{"compound": "La7Mo7O30", "space_group": "R-3", "method": "r2SCAN+U", "stabilisation energy of spiral magnetic order with respect to the lowest-energy collinear order [meV per magnetic atom]": 0.0, "spin-spiral turn angle between the closest neighbors that turn, measured from collinear alignment [degrees]": 0.00, "magnitude of the spin-spiral wave vector q [° per nm]": 0}
{"compound": "Mg8VO9", "space_group": "I4/mmm", "method": "r2SCAN meta-GGA", "stabilisation energy of spiral magnetic order with respect to the lowest-energy collinear order [meV per magnetic atom]": 0.0, "fraction of the spin-twist energy cost canceled by competing exchange interactions [%]": 100, "spin-spiral turn angle between the closest neighbors that turn, measured from collinear alignment [degrees]": 0.00, "magnitude of the spin-spiral wave vector q [° per nm]": 0}
{"compound": "orthorhombic Li2Mn2GeO5", "space_group": "Imm2", "method": "r2SCAN meta-GGA", "stabilisation energy of spiral magnetic order with respect to the lowest-energy collinear order [meV per magnetic atom]": 21.8, "magnitude of the spin-spiral wave vector q [° per nm]": 437, "spin-spiral period [Å]": 8, "spin-spiral turn angle between the closest neighbors that turn, measured from collinear alignment [degrees]": 46}
{"compound": "rhombohedral Ca4MgCdNiS7", "space_group": "R3m", "method": "r2SCAN meta-GGA", "stabilisation energy of spiral magnetic order with respect to the lowest-energy collinear order [meV per magnetic atom]": 1.8, "magnitude of the spin-spiral wave vector q [° per nm]": 240, "spin-spiral period [Å]": 15, "spin-spiral turn angle between the closest neighbors that turn, measured from collinear alignment [degrees]": 87}
{"compound": "trigonal ZnNiFeScO5", "space_group": "P3m1", "method": "r2SCAN+U", "stabilisation energy of spiral magnetic order with respect to the lowest-energy collinear order [meV per magnetic atom]": 8.0, "magnitude of the spin-spiral wave vector q [° per nm]": 761, "spin-spiral period [Å]": 5, "spin-spiral turn angle between the closest neighbors that turn, measured from collinear alignment [degrees]": 60}
{"compound": "cubic MoF3", "space_group": "Pm-3m", "method": "r2SCAN+U", "stabilisation energy of spiral magnetic order with respect to the lowest-energy collinear order [meV per magnetic atom]": 0.0, "fraction of the spin-twist energy cost canceled by competing exchange interactions [%]": 5, "spin-spiral turn angle between the closest neighbors that turn, measured from collinear alignment [degrees]": 0.00, "magnitude of the spin-spiral wave vector q [° per nm]": 0}
{"compound": "orthorhombic Ta4MnFe2Co3Si2", "space_group": "Amm2", "method": "r2SCAN meta-GGA", "stabilisation energy of spiral magnetic order with respect to the lowest-energy collinear order [meV per magnetic atom]": 0.0, "magnitude of the spin-spiral wave vector q [° per nm]": 0, "spin-spiral turn angle between the closest neighbors that turn, measured from collinear alignment [degrees]": 0.00}
{"compound": "K2Fe2VO5(PO4)", "space_group": "C2/m", "method": "r2SCAN+U", "stabilisation energy of spiral magnetic order with respect to the lowest-energy collinear order [meV per magnetic atom]": 0.6, "magnitude of the spin-spiral wave vector q [° per nm]": 339, "spin-spiral period [Å]": 11, "spin-spiral turn angle between the closest neighbors that turn, measured from collinear alignment [degrees]": 83}